First-principles data

formula  space group  functional  result  experiment
C8H15FN6O4S  P-1, triclinic  r²SCAN + SOC  hole-band spin splitting 0.00 meV; valence-band spin-splitting coefficient α 0.00 eV Å; spin-orbit-induced spin splitting in the conduction band 0.00 meV; spin-splitting strength α in the conduction band 0.00 eV Å  -
LaAg3  P63/mmc  r2SCAN meta-GGA  Drude plasma energy ħΩ_p 3.87 eV; square root of the mean-square Fermi velocity 4.87 ×10⁵ m/s; ρ0 × λ 17.4 ×10⁻¹⁶ Ω m²; minimum plasma energy ħω_p 3.80 eV; maximum plasma frequency 4.02 eV; ρλ product along the best axis 16.9 ×10⁻¹⁶ Ω m²  -
K2Zr(OH)6  R-3, rhombohedral  HSE06 hybrid DFT  calculated Eg^dir 7.15 eV; calculated band-gap energy (incl. SOC) 7.05 eV  -
Am2ZrTiO6  I4/m  r²SCAN+U  formation energy per atom -3.41 eV atom⁻¹  -
Cs2LiErBr6  R-3m  r²SCAN+rVV10 shifted to the HSE06 gap  ordinary-ray index of refraction at a wavelength of 589 nm 1.83; nc(589 nm) 1.84  -
MoFeB  Pmma, orthorhombic  r2SCAN meta-GGA  formation energy per atom -0.32 eV atom⁻¹  -
Ba2BeSb2  Ibam, orthorhombic  r2SCAN meta-GGA  Eg (r2SCAN, no SOC) 0.69 eV  -
Nb5Mn3  P4/mmm, tetragonal  r2SCAN meta-GGA  R(450 nm) 64 %; R(550 nm) 64 %; R(633 nm) 64 %; R(650 nm) 64 %  -
YCl3·6H2O  P2/c, monoclinic  r²SCAN+rVV10  electron effective mass me* at 14° from a 0.47 m₀; effective electron mass in the b direction 0.48 m₀; conduction-band effective mass at 14° from the normal to the (001) plane 0.58 m₀  -
Rb2NaAmF6  I4/m, tetragonal  HSE06 hybrid DFT  calculated band-gap energy 3.61 eV  -
V2O3F  Cmcm  r²SCAN+U  distance to the convex hull 3 meV per atom; mass per unit volume 4.43 g/cc  V2O3F (rutile, P42/mnm): density = 4.57 g/cm³ (X-ray density, X-ray cell)
Nb2PdSe4S2  C2/m, monoclinic  r²SCAN+rVV10  R(450 nm) 39 %; R(550 nm) 37 %; R(633 nm) 36 %; R(650 nm) 36 %  -